Calculated properties

orthorhombic calcium silver antimonide (CaAgSb) in No. 62 / r2SCAN+rVV10 / shear modulus 30 GPa / E 76 GPa
triclinic manganese aluminum zirconium oxide (MnAlZrO5) in No. 2 / r2SCAN+U (remark: the magnetic order is undecided) / magnetization M 0.25 μB/atom
monoclinic As2TeS2 in No. 8 / optB86b-vdW / ρ_calc 4.34 g/cm³ / formation energy with respect to competing phases 73 meV atom⁻¹
La2NbO5 in Cm / r2SCAN / theoretical VBM–CBM gap 0.89 eV
HfSi2N4 in P21 / r2SCAN / ρ_calc 5.54 g/cm³ / formation energy with respect to competing phases 98 meV atom⁻¹ / cohesive energy 6.36 eV per atom
MnFe2Co in I4/mmm / r2SCAN / bulk modulus 151 GPa
triclinic Ba6In4NHOF24 in No. 1 / r2SCAN / formation energy -3.25 eV per atom
cubic manganese gold germanide (MnAuGe) in No. 216 / r2SCAN / bulk modulus 95 GPa
perovskite calcium manganese oxide in No. 62, transition: Néel / HSE06 fit to orders, Monte Carlo / T_N (HSE06, fit to magnetic configurations) 66 K; vs experiment: Néel temperature = 122.7 K (distorted perovskite, orthorhombic, polycrystal, specific heat jump)
hexagonal rhenium manganese boride (ReMnB4) in No. 187 / r2SCAN / shear modulus 267 GPa / E 609 GPa
W2RuC in P63/mmc / r2SCAN / ρ_calc 15.46 g/cm³ / formation energy with respect to competing phases 203 meV atom⁻¹ / cohesive energy 7.36 eV per atom / electronic density of states at the Fermi level N(E_F) 0.46 per eV per atom
cubic sodium barium iron oxide (NaBaFe3O6) in No. 206 / r2SCAN+U / magnetisation with non-collinear order allowed 0.00 T / E_FM − E_min (minimum over collinear and non-collinear orders) 235 meV per magnetic atom